First-principles data

Compound  Space group  Case  Functional  Remark  Result
ordered In₀.₅Al₀.₅P  P4̄m2, no. 115  Pb atom occupying an In lattice site (Pb_In)  DD-RSH-CAM  -  r_min(Pb–P), charge state q = -1 2.74 Å; Pb dopant offset from the lattice site at q = -1 0.03 Å
c-BP  -  Pb atom occupying a B lattice site (Pb_B)  HSE06 hybrid DFT  this charge state isn't settled  r_min(Pb–P), charge state q = +1 2.34 Å; Pb dopant offset from the lattice site at q = +1 0.07 Å; r_min(Pb–P), charge state q = 0 2.36 Å; Pb dopant offset from the lattice site at q = 0 0.08 Å